When CuBiHfS4 [Imma] is calculated with PET-OMat-S (machine-learned potential), the volume is 22 Å³/atom.
When CaLa2Ga3 [P4/mmm] (+2.4% uniaxial strain along [001]) is calculated with DFT (PBEsol), the volume is 25 Å³/atom.
We ran r²SCAN+rVV10 on V3Ru [Cmcm] and found that its volume is 13 Å³/atom.
When KRbRuSe2Cl4 [I-4m2] is calculated with SCAN+rVV10, the volume is 25 Å³/atom.
When Au4O3 [I4_1/amd] is calculated with HSE06 hybrid DFT, the volume is 16 Å³/atom.
When Cs2PbBr4 [C2/m] is calculated with PET-OMat-S (machine-learned potential), the volume is 42 Å³/atom.
When RePt2 [Cmcm] is calculated with HSE06 hybrid DFT, the volume is 15 Å³/atom.
When In5GaP4Sb2 [C222] is calculated with HISS, the volume is 27 Å³/atom.
We ran MACE-MPA-0 (machine-learned potential) on Mg2ScCu3 [P4/mmm] and found that its volume is 16 Å³/atom.
When Al3AsSb2 [P3m1] is calculated with PET-OMat-S (machine-learned potential), the volume is 28 Å³/atom.
When Mg2NiO3 [Immm] is calculated with PBEsol+U, the volume is 9 Å³/atom.
When MgHgIrCu3 [R3m] is calculated with DFT-LDA, the volume is 14 Å³/atom.
When LaCr2Si2C [P4/mmm] is calculated with SevenNet-0 (machine-learned potential), the volume is 15 Å³/atom.
We ran HSE06 hybrid DFT on Ag2ZnSnS4 [I-42m] and found that its volume is 23 Å³/atom.
We ran r2SCAN meta-GGA on Nb4MoN5 [Amm2] and found that its volume is 11 Å³/atom.
We ran PET-OMAD-S (machine-learned potential) on LiN3 [R-3m] and found that its volume is 11 Å³/atom.
We ran DFT (PBEsol) on SiGe4C [P3m1] and found that its volume is 19 Å³/atom.
When ordered CuGaSe1.5S0.5 [C2] is calculated with DFT (PBEsol), the volume is 21 Å³/atom.
When ordered Mg0.75Zn0.25O [Pmmm] (-2.4% biaxial strain in the (001) plane) is calculated with vdW-DF2, the volume is 10 Å³/atom.
We ran PET-OMat-S (machine-learned potential) on RuAl5 [P-3m1] and found that its volume is 16 Å³/atom.
We ran HSE12s on In4PN2Sb [Pm] and found that its volume is 21 Å³/atom.
We ran TM on ScAgCd2 [Fm-3m] (+1.6% biaxial strain in the (111) plane) and found that its volume is 20 Å³/atom.
When Ag2CuAl9 [P-3m1] is calculated with r²SCAN+SOC, the volume is 16 Å³/atom.
We ran DFT-LDA on CdI2-type HfS2 (at 1 GPa) and found that its volume is 20 Å³/atom.